* Cu4GaP10 (R3m), neutral Cu interstitial, 30-atom cell, from the pure elements: LDA (remark: doubtful: it includes the strain energy of another functional's geometry) E_f -0.08 eV
* C1 Hf1 N1 Zr1 (P3m1, #156), neutral point defect Hf_{Zr} (site 2 of 3), 36-atom cell, chemical potentials of the pure elements: PBEsol E_f -0.06 eV